DFT results

DFT-r2SCAN predicts that Y₂CuSi₂ (C2/m) has an EFG tensor eigenvalue V_zz for Cu of 1.39 ×10²¹ V/m², a (V_xx − V_yy)/V_zz at the Cu site of 0.23, a magnitude of C_Q(Cu) of 7.40 MHz and a highest NQR transition frequency for Cu of 3.73 MHz.
DFT-r2SCAN predicts that V₈CN₂ (C2/m) has a G of 108 GPa, a Young's modulus of 283 GPa, a Poisson's ratio of 0.31, a crystal density of 6.02 g/cm3, an inverse volume compressibility of 245 GPa and a universal elastic anisotropy index of 0.32.